Computed values

## Fr₂TeCl₆ (Fm-3m)
MS2 results
volume: 34.2 Å³ per atom

## CaNi4O8 (R-3m), Pd substituting for Ni (site 1 of 2), 1 in 8
HSE results
net magnetic moment of the simulation cell (spin only): 4 μB
maximum site-projected spin moment: 1.732 μB